{"compound": "amorphous Si₃N₄ at surface coverages of 4.3 nm⁻² for NH₂ and 4.3 nm⁻² for NH", "system": "band of the Si-N stretch of NH2 bonded to Si (mixed with the motion of the slab's own bonds; 4 modes per cell) at the reacting site before the step N-H* + HfCl4 → N-HfCl3* + HCl, 1.2 nm² cell", "method": "rev-vdW-DF2", "remark": "such values missed their lab check in r2SCAN+rVV10; one small patch, and a learned potential made the glass", "intensity-weighted mean harmonic frequency [cm⁻¹]": 768}